{"compound": "β-strontium disilicide", "space_group": "I4_1/amd, #141", "method": "HSE06 + spin-orbit coupling", "thermoelectric power of the undoped crystal at 300 K with density-of-states scattering [μV K⁻¹]": -4, "thermoelectric power of the undoped crystal at 600 K with density-of-states scattering [μV K⁻¹]": -8, "thermoelectric power of the undoped crystal at 900 K with density-of-states scattering [μV K⁻¹]": -12}
{"compound": "Ba2Ca2Sb2S", "space_group": "I4/mmm, #139", "method": "HSE06 + spin-orbit coupling", "thermoelectric power of the undoped crystal at 600 K with density-of-states scattering [μV K⁻¹]": -432, "thermoelectric power of the undoped crystal at 900 K with density-of-states scattering [μV K⁻¹]": -347}